r²SCAN predicts that orthorhombic Sr4Pd3Si [Pmm2] has a real part of the dielectric function at 633 nm of 1.1 and a dielectric loss factor ε″ at 633 nm wavelength of 12.

r²SCAN predicts that V3Co7 [C2/m] has a ρλ product along the least favorable axis of 19.3 ×10⁻¹⁶ Ω m² and a spin polarization P of the electric current of -38 %.

r²SCAN gives cubic PrPt4In [F-43m] a real part of the dielectric function at 633 nm of 7.6 and a dielectric loss factor ε″ at 633 nm wavelength of 29.

r2SCAN+U predicts that monoclinic NaCuAlF6 [C2/c] has a number of electrons in occupied 3d states per Cu atom of 9.1, a mean energy of the filled copper 3d states measured from the valence band edge of -2.98 eV, a number of electrons in occupied 3p states per Al atom of 0.5, a mean energy of the filled aluminum 3p states measured from the valence band edge of -4.36 eV, a number of electrons in occupied 2p states per F atom of 5.7 and a mean energy of the filled fluorine 2p states measured from the valence band edge of -3.13 eV.

r²SCAN predicts that Sr2Pd2In [Immm] has an average partial charge on strontium by Bader partitioning of 1.31 e, an average partial charge on palladium by Bader partitioning of -1.13 e and an average partial charge on indium by Bader partitioning of -0.36 e.

r²SCAN predicts that tetragonal Pt12ZnSn3 [P4/mmm] has a Fermi-level DOS projected onto Pt 5d orbitals (per eV per Pt atom) of 0.59, a Fermi-level DOS projected onto Zn 3d orbitals (per eV per Zn atom) of 0.004, a Fermi-level DOS projected onto Sn 5s orbitals (per eV per Sn atom) of 0.017 and a Fermi-level DOS projected onto Sn 5p orbitals (per eV per Sn atom) of 0.028.

r²SCAN gives tetragonal CaThH4 [P4/mmm] an average partial charge on calcium by Bader partitioning of 1.43 e, an average partial charge on thorium by Bader partitioning of 1.74 e and an average partial charge on hydrogen by Bader partitioning of -0.79 e.

r²SCAN gives tetragonal TaNi4Al5 [P4/mmm] a density of states at the Fermi level with spin-orbit coupling of 0.36 per eV per atom and a binding energy per atom relative to free atoms (SOC included) of 4.98 eV per atom.

r2SCAN+rVV10 gives cubic BaGe2S5 [Fd-3m] a shear modulus μ of 16.0 GPa, a tensile modulus of 41.6 GPa, a Poisson's ratio (μ) of 0.30, a crystallographic density D_x of 3.53 g/cm³, a bulk modulus of 33.9 GPa and a Ranganathan–Ostoja-Starzewski anisotropy index of 0.49. Experiment gives it a density of 3.55 g/cm³ (cubic, calculated from X-ray cell).

r²SCAN gives C6H8KN5O2 [C2/c] a r2SCAN band gap before spin-orbit correction of 3.98 eV.

r²SCAN predicts that orthorhombic Cs2ZnPb [Cmcm] has a number of electrons in occupied 5p states per Cs atom of 6.0, a mean energy of the filled cesium 5p states measured from the valence band edge of -10.32 eV, a number of electrons in occupied 3d states per Zn atom of 10, a mean energy of the filled zinc 3d states measured from the valence band edge of -7.10 eV, a number of electrons in occupied 6s states per Pb atom of 1.8 and a mean energy of the filled lead 6s states measured from the valence band edge of -8.02 eV.

r²SCAN gives rhombohedral Cs2PtPa3O12 [R-3m] a separation of the two highest valence bands in the VBM spin channel of 0.04 eV.

r²SCAN gives tetragonal Y2RhPt [P4/mmm] a density of states at the Fermi level with spin-orbit coupling of 0.53 per eV per atom and a binding energy per atom relative to free atoms (SOC included) of 5.70 eV per atom.

r2SCAN+U gives Ni2CoMn3(PO4)6 [P1] a N_v at 300 K of 1.8e+20 cm^-3, a separation of the two highest valence bands in the VBM spin channel of 0.73 eV and an energy separation between the spin-up and spin-down valence-band maxima of 0.86 eV.

r2SCAN + SOC gives InAsO4 [I41/amd] a valence-band spin splitting of 0.00 meV, an α (VB spin splitting) of 0.00 eV Å, a CB spin splitting of 0.00 meV and a spin-splitting coefficient α_CB of 0.00 eV Å.

r2SCAN+rVV10 predicts that monoclinic Li2CaAt4 [C2/m] has a calculated bandgap energy of 3.39 eV.

r²SCAN predicts that wurtzite-derived MgGeN2 has an electron effective mass along the a axis of 0.26 m_0, an electron effective mass along [001] of 0.26 m_0 and a m_e* along b of 0.28 m_0.

r2SCAN+U predicts that cubic YbCu3Mn4O12 [Im-3] has a crystallographic density D_x of 6.79 g/cm³.

r²SCAN predicts that tetragonal Hf2Pd3Au [P4mm] has an average partial charge on hafnium by Bader partitioning of 1.82 e, an average partial charge on palladium by Bader partitioning of -0.88 e and an average partial charge on gold by Bader partitioning of -0.99 e.

r2SCAN+rVV10 gives triclinic Ti2Se9 [P-1] an energy separation ΔE to the next valence band of 0.04 eV.

r2SCAN+rVV10 gives C15H17BrO3S [P-1] an energy separation ΔE to the next valence band of 0.18 eV.

r²SCAN gives orthorhombic Ce3NbO4S3 [Pbam] a minimum Nb–O interatomic distance of 1.86 Å, a minimum Ce–O interatomic distance of 2.31 Å, a minimum Nb–S interatomic distance of 2.56 Å and a minimum Ce–S interatomic distance of 2.94 Å.

r²SCAN predicts that monoclinic LaY3Co [C2/m] has a number of electrons in occupied 3d states per Co atom of 8.0 and a band center ε_3d − E_F of occupied Co states of -1.88 eV.

r²SCAN gives Zr4RhPd3 [Pm] a second-order elastic constant C11 of 196 GPa, a second-order elastic constant C12 of 145 GPa, a second-order elastic constant C13 of 135 GPa, a second-order elastic constant C22 of 217 GPa, a second-order elastic constant C23 of 126 GPa and a second-order elastic constant C33 of 146 GPa.